[r2SCAN] Si10GeC (Cm): ρ = 2.735 g/cm^3, average nearest-neighbor distance = 2.209 Å, unit-cell edge length a = 19.42 Å, cell length b = 3.734 Å, c lattice constant = 6.490 Å, conventional unit cell angle β = 109.4 deg